According to PET-OMAD-S (machine-learned potential), rhombohedral titanium niobium tantalum silicide (Ti2NbTa2Si5) (space group R3m) has a bulk modulus B0 of 140 GPa.